Relaxed structures from a DFT study of one H2O molecule in amorphous SnO2

They can include metastable forms, forms that only their symmetry keeps from distorting, and reference structures, such as a clean host or a free molecule. Many lattices were held, and may come from another functional. Learned potentials proposed many of the starting structures, and made any amorphous part.

A cell of the film with one added H2O (2 H, 71 O and 35 Sn atoms), relaxed in r2SCAN+rVV10:
108
Lattice="11.4006 0.1175 -0.2385 0.1139 10.7982 -0.2036 -0.2348 -0.2068 10.6589" pbc="T T T"
O 1.672 6.637 -0.08
O 3.033 10.534 -0.055
O 7.06 0.522 0.135
O 4.08 4.78 0.13
Sn 2.396 8.473 0.196
Sn 7.965 7.131 0.268
O 0.203 4.22 0.486
Sn 10.603 9.74 0.541
Sn 2.144 4.859 0.635
O 9.723 6.126 0.925
Sn 5.75 4.181 1.018
O 7.433 3.173 1.175
O 6.656 5.954 1.172
O 9.645 2.247 1.296
Sn 3.675 1.191 1.391
Sn 0.249 2.343 1.356
O 2.24 2.749 1.488
O 6.855 8.374 1.488
Sn 7.242 10.339 1.569
O 1.013 8.775 1.837
O 0.163 0.405 1.928
O 3.478 7.619 2.004
O 9.226 9.851 1.978
O 4.903 2.641 2.128
O 5.305 10.658 2.061
O 1.381 5.555 2.47
Sn 5.457 7.09 2.501
O 4.809 5.147 2.668
O 11.275 3.588 2.828
Sn 10.738 5.553 2.771
Sn 8.463 2.836 2.869
O 2.885 0.211 3.017
O 7.525 0.893 3.233
Sn 1.861 7.334 3.184
O 8.948 4.806 3.411
Sn 1.105 10.537 3.367
O 11.113 7.415 3.463
Sn 4.872 3.543 3.95
O 6.979 6.692 4.029
O 5.12 8.448 3.962
Sn 4.642 10.424 3.984
O 9.789 1.865 4.069
O 6.933 3.385 4.099
O 1.951 9.008 4.288
O 10.903 10.191 4.367
Sn 8.879 0.097 4.476
O 1.132 1.469 4.583
O 4.521 1.635 4.714
O 8.542 8.958 4.748
Sn 11.167 3.178 4.844
O 2.917 6.822 4.883
O 3.094 3.71 5.007
Sn 7.636 4.999 5.144
O 0.135 5.058 5.152
Sn 10.487 8.393 5.181
O 5.37 4.932 5.329
O 6.155 10.112 5.41
Sn 6.621 8.082 5.483
O 3.38 10.51 5.693
Sn 2.706 1.797 5.798
O 9.384 3.778 5.827
H 5.342 1.717 5.948
Sn 3.579 5.38 6.113
Sn 2.697 8.52 6.13
O 8.222 0.881 6.183
O 9.732 6.849 6.244
O 0.787 7.848 6.425
O 1.163 2.927 6.575
O 7.23 6.376 6.634
O 4.706 7.677 6.624
O 5.731 1.799 6.874
H 6.277 2.662 6.918
O 7.189 3.807 7.018
Sn 0.214 5.876 7.081
O 10.129 9.399 7.228
Sn 8.799 2.583 7.347
Sn 6.744 0.032 7.379
O 2.157 5.768 7.405
O 7.389 8.839 7.395
O 10.502 1.558 7.465
O 3.374 1.956 7.711
O 4.557 4.905 7.848
O 10.979 4.348 7.973
Sn 9.1 7.828 8.048
O 1.381 0.449 8.069
O 2.901 8.981 8.091
Sn 6.535 5.237 8.271
O 5.23 10.214 8.333
Sn 11.119 10.699 8.433
O 7.601 1.393 8.532
Sn 0.691 2.533 8.471
O 10.74 6.761 8.64
Sn 4.827 8.22 8.592
Sn 3.216 0.175 8.894
Sn 3.984 3.389 9.068
O 8.328 5.875 9.13
O 6.257 7.005 9.268
O 9.059 3.275 9.355
O 2.029 3.664 9.397
O 5.977 3.733 9.623
Sn 10.117 5.08 9.697
O 9.517 0.069 10.024
O 0.376 9.129 9.978
O 0.26 1.466 10.12
O 8.897 8.335 10.091
O 4.024 1.624 10.162
O 4.025 7.882 10.311
Sn 8.186 1.707 10.4

A cell of the film with one added H2O (2 H, 71 O and 35 Sn atoms), relaxed in r2SCAN+rVV10:
108
Lattice="11.4006 0.1175 -0.2385 0.1139 10.7982 -0.2036 -0.2348 -0.2068 10.6589" pbc="T T T"
O 3.113 10.436 -0.1
O 7.155 0.372 -0.028
O 1.419 6.517 0.04
O 4.13 4.792 0.071
Sn 7.982 7.039 0.194
Sn 2.275 8.482 0.171
O 0.259 4.185 0.414
Sn 10.513 9.869 0.465
Sn 2.231 4.76 0.686
Sn 5.787 4.225 1.034
O 9.859 6.215 1
O 9.621 2.383 1.053
O 6.592 8.3 1.137
O 7.308 2.926 1.202
Sn 0.197 2.36 1.282
O 6.886 5.846 1.325
Sn 3.605 1.201 1.368
Sn 7.097 10.209 1.423
O 2.17 2.764 1.534
O 0.93 8.78 1.782
O 0.084 0.459 1.916
O 3.418 7.73 1.923
O 9.116 10.061 1.891
O 5.173 0.128 2.132
O 4.736 2.796 2.078
O 1.434 5.513 2.53
Sn 5.395 7.209 2.519
O 4.691 5.301 2.573
Sn 8.684 3.159 2.67
O 11.006 3.541 2.833
Sn 10.831 5.607 2.925
O 2.86 0.225 2.97
Sn 1.858 7.381 3.158
Sn 1.101 10.592 3.332
O 7.053 9.935 3.395
O 8.953 5.03 3.461
O 11.184 7.461 3.531
O 6.887 3.623 3.727
O 9.411 1.729 3.843
Sn 4.66 3.671 3.875
O 6.898 6.818 3.942
O 4.964 8.569 4.021
Sn 4.98 10.64 3.987
Sn 8.78 10.725 4.132
H 6.793 2.325 4.253
O 1.842 9.045 4.271
O 10.803 10.245 4.255
O 6.758 1.341 4.495
O 1.1 1.505 4.624
O 4.365 1.782 4.637
O 2.94 6.858 4.828
Sn 11.196 3.097 4.906
Sn 7.49 5.075 5.031
O 8.637 8.854 4.996
O 3.03 3.848 5.075
O 0.188 4.991 5.13
O 5.367 5.004 5.198
Sn 10.623 8.502 5.259
H 7.019 1.275 5.449
Sn 6.671 8.147 5.445
O 3.429 10.572 5.578
O 9.466 3.59 5.751
O 6.013 10.037 5.82
Sn 2.755 1.817 5.872
Sn 2.838 8.622 5.989
Sn 3.665 5.498 6.151
O 8.225 0.657 6.331
O 9.883 6.844 6.253
O 0.938 7.881 6.407
O 7.279 6.412 6.545
O 4.698 7.535 6.623
O 1.235 2.968 6.658
O 7.215 3.824 6.775
Sn 0.336 5.933 7.02
Sn 8.693 2.477 7.246
O 10.232 9.443 7.189
O 10.541 1.611 7.395
O 2.238 5.757 7.464
Sn 6.93 10.584 7.511
O 3.85 1.858 7.612
O 7.468 8.69 7.577
O 4.699 4.858 7.796
O 1.507 0.586 8.036
Sn 9.221 7.829 8.014
O 2.958 9.036 7.967
O 11.046 4.591 8.105
Sn 6.722 5.146 8.21
O 7.074 1.566 8.414
Sn 11.099 -0.025 8.549
Sn 0.582 2.69 8.529
O 10.998 7.097 8.56
Sn 4.729 8.015 8.605
O 5.271 9.993 8.59
Sn 3.303 0.15 8.872
Sn 4.086 3.365 9.019
O 8.953 3.153 9.131
O 8.569 5.927 9.096
O 6.241 6.823 9.281
O 2.121 3.585 9.394
O 6.071 3.763 9.653
O 9.465 0.115 9.814
Sn 10.633 5.647 9.876
O 0.37 9.251 9.976
O 0.3 1.453 10.087
O 3.654 7.437 10.079
O 8.974 8.3 10.144
O 4.02 1.615 10.168
Sn 8.06 1.748 10.242

A cell of the film with one added H2O (2 H, 71 O and 35 Sn atoms), relaxed in r2SCAN+rVV10:
108
Lattice="11.4006 0.1175 -0.2385 0.1139 10.7982 -0.2036 -0.2348 -0.2068 10.6589" pbc="T T T"
O 3.055 10.424 -0.063
O 7.101 0.505 0.068
O 1.372 6.479 0.055
O 4.068 4.754 0.165
Sn 2.229 8.445 0.175
Sn 8.007 7.132 0.299
O 0.185 4.166 0.507
Sn 10.471 9.911 0.511
Sn 2.167 4.722 0.731
Sn 5.792 4.295 1.038
O 9.85 6.266 1.049
O 7.631 3.533 1.057
O 9.589 2.103 1.23
Sn 0.163 2.32 1.338
O 6.709 6.024 1.299
Sn 3.604 1.147 1.393
O 6.768 8.403 1.376
Sn 7.147 10.339 1.546
O 2.183 2.716 1.564
O 1.022 8.735 1.833
O 5.183 10.698 1.93
O 0.183 0.396 1.951
O 3.5 7.597 1.966
O 9.143 10.046 2.023
O 4.999 2.653 2.109
H 6.172 2.042 2.26
O 7.133 1.605 2.54
O 1.439 5.475 2.568
Sn 5.458 7.143 2.583
O 4.803 5.16 2.697
Sn 8.655 3.109 2.766
O 10.997 3.517 2.85
Sn 10.83 5.582 2.942
O 2.895 0.326 3.113
Sn 1.91 7.335 3.178
H 6.916 1.157 3.415
Sn 1.135 10.573 3.414
O 8.975 5.024 3.505
O 11.219 7.436 3.556
O 7.024 10.488 3.639
O 7.024 3.529 4.032
Sn 4.958 3.59 4.033
O 5.068 8.525 4.035
Sn 4.837 10.535 4.028
O 9.527 1.787 4.059
O 6.956 6.786 4.057
O 1.94 9.012 4.277
Sn 8.901 10.768 4.328
O 10.882 10.211 4.364
O 1.118 1.513 4.652
O 4.688 1.695 4.788
O 2.951 6.827 4.875
Sn 11.142 3.058 4.951
O 8.616 8.853 4.961
O 3.185 3.74 5.079
O 0.198 4.949 5.148
Sn 7.648 5.073 5.189
O 5.431 5.055 5.323
Sn 10.596 8.424 5.267
Sn 6.645 8.117 5.549
O 3.355 10.58 5.618
Sn 2.81 1.838 5.855
O 9.451 3.715 5.871
O 5.882 9.975 5.882
Sn 2.792 8.578 6.064
Sn 3.674 5.46 6.173
O 8.082 0.77 6.281
O 9.847 6.796 6.253
O 0.908 7.843 6.438
O 1.234 2.95 6.673
O 7.318 6.457 6.686
O 4.671 7.546 6.683
O 7.199 3.886 6.928
Sn 0.304 5.879 7.044
O 10.193 9.416 7.187
Sn 8.641 2.507 7.291
O 10.488 1.588 7.373
O 2.211 5.703 7.451
Sn 6.843 10.675 7.46
O 7.455 8.784 7.588
O 3.804 1.865 7.655
O 4.642 4.91 7.885
Sn 9.155 7.817 8.036
O 2.919 9.046 8.015
O 1.445 0.574 8.096
O 11.038 4.562 8.151
Sn 6.659 5.205 8.313
O 7.101 1.588 8.472
Sn 0.551 2.645 8.534
Sn 11.037 -0.05 8.574
O 10.93 7.061 8.568
O 5.235 10.052 8.634
Sn 4.721 8.071 8.656
Sn 3.249 0.165 8.912
Sn 4.023 3.379 9.064
O 9.03 3.139 9.187
O 8.521 5.937 9.198
O 2.062 3.567 9.442
O 6.24 6.924 9.352
O 5.985 3.76 9.674
O 9.425 0.105 9.839
Sn 10.575 5.611 9.903
O 0.318 9.228 10.02
O 0.228 1.451 10.122
O 3.613 7.425 10.084
O 3.969 1.616 10.209
O 8.97 8.345 10.168
Sn 8.081 1.804 10.31

A cell of the film (70 O and 35 Sn atoms), relaxed in r2SCAN+rVV10:
105
Lattice="11.4006 0.1175 -0.2385 0.1139 10.7982 -0.2036 -0.2348 -0.2068 10.6589" pbc="T T T"
O 3.047 10.438 -0.1
O 1.388 6.483 -0.006
O 7.043 0.543 0.132
O 4.073 4.754 0.142
Sn 2.247 8.45 0.126
Sn 8.006 7.101 0.26
O 0.186 4.17 0.449
Sn 10.484 9.878 0.482
Sn 2.168 4.723 0.699
O 9.849 6.253 1.007
Sn 5.746 4.184 1.06
O 9.592 2.145 1.208
O 7.441 3.174 1.194
O 6.737 5.92 1.228
Sn 0.166 2.328 1.304
Sn 3.623 1.155 1.371
O 6.816 8.354 1.392
O 2.161 2.72 1.506
Sn 7.114 10.322 1.545
O 1.019 8.727 1.771
O 0.172 0.397 1.917
O 3.506 7.567 1.936
O 5.135 10.581 1.872
O 9.133 10.04 1.961
O 4.868 2.618 2.131
O 1.421 5.492 2.525
Sn 5.475 7.088 2.524
O 4.827 5.129 2.688
Sn 8.668 3.098 2.769
O 11.024 3.541 2.823
Sn 10.812 5.595 2.9
O 2.892 0.368 3.102
Sn 1.905 7.343 3.135
Sn 1.126 10.595 3.386
O 8.95 5.003 3.454
O 11.19 7.453 3.505
O 6.976 0.332 3.582
O 5.206 8.567 3.91
O 9.587 1.817 4.015
O 7.034 3.381 3.993
Sn 4.951 3.483 3.981
O 6.939 6.706 4.035
Sn 4.872 10.58 3.961
O 1.931 9.021 4.224
O 10.84 10.24 4.304
Sn 8.739 0.055 4.459
O 1.1 1.504 4.662
O 2.985 6.849 4.828
O 8.533 8.914 4.809
O 4.66 1.673 4.854
Sn 11.149 3.091 4.928
O 3.157 3.72 5.025
O 0.176 4.983 5.12
Sn 7.598 4.994 5.155
Sn 10.53 8.465 5.196
O 5.433 4.941 5.288
Sn 6.629 8.073 5.498
O 3.382 10.542 5.606
O 6.004 10.022 5.69
Sn 2.793 1.817 5.845
O 9.429 3.724 5.843
Sn 2.763 8.579 6.031
Sn 3.668 5.42 6.103
O 9.811 6.849 6.203
O 8.123 0.792 6.257
O 0.861 7.882 6.364
O 1.234 2.974 6.649
O 7.299 6.404 6.645
O 4.713 7.585 6.61
O 7.169 3.838 6.922
Sn 0.29 5.927 6.998
O 10.148 9.443 7.146
Sn 8.646 2.518 7.293
Sn 6.846 10.681 7.343
O 10.489 1.614 7.36
O 2.215 5.778 7.373
O 7.435 8.774 7.489
O 3.793 1.869 7.635
O 4.632 4.921 7.853
Sn 9.138 7.826 8
O 2.911 9.02 7.993
O 1.443 0.572 8.055
O 11.033 4.579 8.099
Sn 6.657 5.193 8.291
Sn 11.024 -0.041 8.54
O 7.119 1.537 8.461
Sn 0.558 2.663 8.51
O 10.928 7.078 8.514
O 5.24 10.059 8.518
Sn 4.734 8.07 8.595
Sn 3.249 0.162 8.877
Sn 4.036 3.38 9.04
O 8.532 5.929 9.15
O 8.993 3.143 9.203
O 6.258 6.935 9.307
O 2.071 3.592 9.395
O 6.002 3.755 9.674
O 9.413 0.097 9.832
Sn 10.589 5.625 9.855
O 0.317 9.23 9.969
O 0.212 1.455 10.082
O 3.667 7.461 10.074
O 8.962 8.329 10.12
O 3.973 1.616 10.174
Sn 8.076 1.756 10.295

A cell of the film with one added H2O (2 H, 71 O and 35 Sn atoms), relaxed in r2SCAN+rVV10:
108
Lattice="10.9982 0.0395 -0.393 0.0413 11.0109 -0.1731 -0.3958 -0.1742 11.2457" pbc="T T T"
Sn 7.682 5.041 -0.244
Sn 5.085 8.87 -0.183
O 4.229 10.759 -0.135
O 2.028 6.352 0.019
Sn 0.945 2.098 0.18
O 8.132 6.823 0.459
Sn 7.689 1.935 0.733
O 9.676 8.772 0.715
O 3.424 4.296 0.764
O 1.934 8.869 0.864
O 7.672 10.984 0.922
O 9.886 1.959 1.047
O 4.999 7.033 1.036
O 1.194 0.326 1.099
O 5.703 2.267 1.055
Sn 1.156 5.07 1.263
O 7.895 4.003 1.524
H 10.019 1.07 1.639
Sn 3.125 10.814 1.55
H 10.116 2.673 1.69
O 10.443 5.562 1.682
O 4.663 9.431 1.798
O 1.171 3.069 1.901
Sn 0.358 9.548 1.939
Sn 9.38 7.223 2.088
O 10.058 0.049 2.565
O 3.684 1.499 2.668
Sn 4.428 7.77 2.844
Sn 7.929 10.587 2.822
O 7.688 1.889 2.943
O 2.167 5.087 3.005
O 7.832 8.544 2.961
O 1.999 10.18 3.093
Sn 5.598 2.093 3.361
O -0.08 8.178 3.356
Sn 2.427 3.056 3.478
Sn 8.382 3.968 3.5
O 8.424 6.024 3.474
O 2.571 7.568 3.484
O 6.011 0.011 3.635
O 10.175 2.996 3.693
O 4.253 3.677 3.886
O 5.638 6.588 3.886
Sn 10.512 0.972 4.315
O 6.578 3.753 4.279
O 1.544 1.549 4.415
O 4.329 8.991 4.516
Sn 1.84 6.121 4.673
Sn 7.42 7.368 4.65
Sn 2.29 9.296 4.846
O 8.776 -0.027 4.859
Sn 5.238 4.996 5.146
O 1.794 3.999 5.32
Sn 5.332 10.535 5.325
O 5.17 1.58 5.377
O -0.007 5.854 5.42
O 9.131 7.995 5.471
O 0.746 10.529 5.468
O 8.838 4.134 5.613
O 6.829 9.151 5.596
O 3.485 5.845 5.894
O 1.596 7.791 5.934
Sn -0.178 3.874 6.007
O 6.8 6.01 6.112
O 3.348 10.652 6.082
Sn 1.865 1.088 6.407
Sn 8.648 9.768 6.376
O -0.071 1.914 6.474
Sn -0.169 7.345 6.864
O 4.991 4.141 6.989
O 10.558 9.293 6.996
O 3.191 2.385 7.109
O 6.118 0.207 7.306
Sn 5.3 2.152 7.33
Sn 2.927 4.388 7.326
Sn 7.965 4.875 7.37
O 9.595 6.131 7.456
O 9.134 0.375 7.668
O 7.144 2.909 7.673
O 0.92 4.304 7.71
O 7.941 8.93 8.216
O 1.489 0.7 8.33
O 9.482 3.711 8.261
O 0.972 6.827 8.577
Sn 8.571 1.981 8.821
O 4.59 9.742 8.881
Sn 6.52 10.178 8.894
Sn -0.076 10.546 8.855
Sn -0.174 5.135 9.243
O 7.577 5.791 9.19
O 4.619 1.649 9.257
O 3.183 4.439 9.305
Sn 3.102 0.095 9.445
O 1.698 9.665 9.451
O 10.307 1.216 9.704
O 10.286 9.105 9.704
O 7.346 0.731 9.895
O 3.445 7.537 10.007
Sn 8.579 7.85 10.107
O 10.178 6.559 10.191
Sn 1.083 7.923 10.303
O 6.578 8.747 10.399
O 7.918 3.04 10.459
O 2.416 1.671 10.705
O 5.342 4.543 10.696
O 0.223 3.861 10.809
Sn 4.085 2.863 10.855
Sn 3.596 5.722 10.873

A cell of the film with one added H2O (2 H, 71 O and 35 Sn atoms), relaxed in r2SCAN+rVV10:
108
Lattice="10.9982 0.0395 -0.393 0.0413 11.0109 -0.1731 -0.3958 -0.1742 11.2457" pbc="T T T"
Sn 7.75 4.999 -0.198
Sn 4.014 5.801 -0.188
O 4.259 10.589 -0.179
Sn 5.201 8.771 0.004
Sn 1.077 2.117 0.133
O 2.062 6.353 0.077
O 8.078 6.838 0.461
Sn 7.63 1.855 0.724
O 9.682 8.752 0.713
O 3.474 4.131 0.805
O 1.872 8.887 0.897
O 7.69 10.914 0.914
O 5.676 2.159 0.982
O 1.19 0.351 1.093
Sn 0.978 5.101 1.21
O 5.013 6.98 1.185
Sn 3.102 10.765 1.506
O 7.753 3.988 1.556
O 10.289 5.545 1.67
O 0.991 3.077 1.858
O 4.653 9.411 1.888
Sn 0.303 9.615 1.992
Sn 9.317 7.264 2.113
O 10.016 0.062 2.588
O 3.655 1.465 2.59
O 2.172 5.157 2.811
O 7.683 1.85 2.871
Sn 7.982 10.628 2.853
Sn 4.393 7.766 2.964
O 10.902 8.199 2.968
O 7.822 8.571 2.985
O 1.993 10.186 3.101
Sn 5.556 2.061 3.316
Sn 2.387 3.08 3.353
Sn 8.386 3.969 3.474
O 8.388 6.03 3.487
O 2.517 7.619 3.507
O 6.025 0.015 3.654
O 10.125 2.996 3.719
O 4.252 3.651 3.767
O 5.661 6.593 3.914
Sn 10.549 1.015 4.275
O 6.594 3.678 4.277
O 1.58 1.557 4.386
Sn 1.751 6.089 4.544
O 4.303 8.987 4.614
Sn 7.424 7.382 4.693
O 8.783 0.039 4.904
Sn 2.262 9.34 4.887
O 1.604 4.035 5.024
Sn 5.255 4.946 5.077
Sn 5.333 10.56 5.349
O 5.134 1.605 5.366
O -0.058 5.933 5.401
O 9.133 8.041 5.485
O 0.755 10.579 5.497
O 8.832 4.157 5.625
O 3.439 5.664 5.603
O 6.827 9.17 5.611
Sn -0.181 3.91 5.962
O 1.684 7.771 6.006
O 6.807 6.002 6.108
O 3.348 10.728 6.1
Sn 1.893 1.199 6.411
Sn 8.645 9.819 6.387
O -0.038 1.963 6.471
Sn -0.159 7.381 6.861
O 5.074 4.21 6.989
O 10.56 9.321 7.002
O 3.175 2.583 7.056
H 3.111 7.235 7.194
O 6.198 0.27 7.271
Sn 5.289 2.199 7.305
Sn 3.071 4.632 7.447
Sn 7.969 4.88 7.37
O 9.597 6.165 7.466
O 1.014 4.442 7.606
O 9.168 0.405 7.722
O 7.128 2.953 7.811
O 3.642 6.677 7.803
O 9.522 3.711 8.246
O 7.922 8.969 8.219
O 1.519 0.684 8.335
O 0.953 6.879 8.627
H 3.643 7.115 8.734
O 4.576 9.701 8.662
Sn 8.602 1.995 8.869
Sn 6.473 10.201 8.866
Sn -0.062 10.554 8.873
O 4.609 1.591 9.179
Sn -0.139 5.143 9.18
O 7.644 5.756 9.234
Sn 3.124 -0.024 9.402
O 3.22 4.352 9.43
O 1.679 9.592 9.457
O 10.23 9.103 9.697
O 10.309 1.197 9.81
O 7.27 0.784 9.897
O 3.623 7.442 10.127
Sn 8.557 7.839 10.114
O 10.205 6.529 10.23
Sn 0.96 7.905 10.387
O 6.575 8.761 10.379
O 2.501 1.546 10.705
O 8.222 2.97 10.656
O 0.32 3.869 10.719
O 5.412 4.496 10.717
Sn 4.116 2.818 10.767
